We ran r2SCAN+rVV10 with HSE06 band edges on R-3c AlF3(01-12) on C2/m ZnV2O6(001) and found that its hole barrier from AlF3 into ZnV2O6 is -2.36 eV and its electron barrier from ZnV2O6 into AlF3 is 4.80 eV.
We ran r2SCAN+rVV10 with HSE06 band edges on the cubic BaZrO3(110)/cubic HfO2(110) heterojunction, coincidence cell 2 and found that its hole barrier from BaZrO3 into HfO2 is -0.365 eV and its electron barrier from HfO2 into BaZrO3 is -1.12 eV.
When R3m NiS(11-20) on P-421m BaTe3(100) is calculated with r2SCAN+rVV10 (remark: this method failed a lab check: work of separation), the work of separation W_sep is 0.546 J/m².
When Cr(110) on CaO(110) (rock salt structure) is calculated with r2SCAN+rVV10 (remark: this method failed a lab check: a work of adhesion's change between two substrates), the work of separation W_sep is 2.06 J/m², the adhesion energy W_ad (capped at twice the metal's surface energy) is 2.06 J/m² and the Young contact angle θ_Y is 110 degrees.
We ran r2SCAN+rVV10 with HSE06 band edges on a hexagonal Re(0001)/tetragonal Sr2TiO4(001) Schottky contact, coincidence cell 2 (remark: this method failed a lab check: a barrier's change between two metals on one substrate) and found that its E_c − E_F at the interface is 0.231 eV and its E_F − E_v at the interface is 3.30 eV.
When a Ca(OH)2/WSe2 van der Waals heterostructure is calculated with r2SCAN+rVV10 with HSE06 band edges, the electron barrier from WSe2 into Ca(OH)2 is 2.51 eV.
We ran HSE06 with spin–orbit coupling on the interface of Si0.09375Ge0.90625 with Zn0.6875Cd0.3125S on a (110) Ge substrate and found that its hole barrier from Si0.09375Ge0.90625 into Zn0.6875Cd0.3125S is 1.99 eV, its computed band gap E_g of Si0.09375Ge0.90625 is 0.749 eV and its computed band gap E_g of Zn0.6875Cd0.3125S is 2.57 eV.
When the half-Heusler DyNiSb(100)/tetragonal NdOBr(001) heterojunction is calculated with r2SCAN+rVV10 with HSE06 band edges (remark: 4f levels left out), the hole barrier from DyNiSb into NdOBr is 4.12 eV and the electron barrier from NdOBr into DyNiSb is -0.945 eV.
We ran r2SCAN+rVV10 with HSE06 band edges on a bcc Nb(110)/cubic AlAs(110) Schottky contact (remark: this method failed a lab check: a barrier's change between two metals on one substrate) and found that its E_c − E_F at the interface is 0.743 eV and its E_F − E_v at the interface is 1.24 eV.
We ran r2SCAN+rVV10 with HSE06 band edges on the rhombohedral BaGeF6(11-20)/TiSi2-type RuAl2(001) heterojunction and found that its hole barrier from BaGeF6 into RuAl2 is -6.84 eV and its electron barrier from RuAl2 into BaGeF6 is 1.12 eV.
We ran r2SCAN+rVV10 with HSE06 band edges on the tetragonal AgGaSe2(101)/tetragonal TlSe(100) heterojunction and found that its hole barrier from AgGaSe2 into TlSe is -0.593 eV and its electron barrier from TlSe into AgGaSe2 is 0.273 eV.
We ran r2SCAN+rVV10 on a X1-La2SiO5(010)/monoclinic Zn2V2O7(021) junction and found that its work of separation W_sep is 1.09 J/m², its shortest interfacial contact distance is 1.88 Å and its interface dipole potential step ΔV is -0.982 eV.